Simulation summary

Calculations on a Zn atom (neighbours O at 1.92, 1.96 and 1.97 Å; H at 1.78 Å; nearest metal Ga at 2.97 Å; 1.78 Å from the defect) at an O vacancy holding one H (charge +1; as H on metal; the missing O was bonded to 2 In and 2 Zn; nearest metals Zn at 2.0 Å, Zn at 2.0 Å, In at 2.1 Å, Zn at 3.2 Å and Ga at 3.3 Å) in a-InGaZnO₄ obtained at a quenching rate of 270 K ps⁻¹ with LAK ΔSCF on r2SCAN geometries (remark: not checked against measurements; a learned potential made the glass; includes a lasting rearrangement of the glass; without the cell's charged background, about 0.2 eV higher per unit of positive charge) yield a Zn 2p core-level shift (CLS) from the mean Zn binding energy in the pristine film of -0.09 eV.